DFT results

Calculations on tetragonal EuCuSeF (space group P4/nmm, tetragonal) with DFT-r2SCAN (remark: the magnetic order is undecided) yield a largest atomic magnetic moment of 6.73 μB, a μ_0M_s of 1.15 T and a ferromagnetic stabilization energy relative to the lowest competing magnetic order of 0.0 meV per magnetic atom.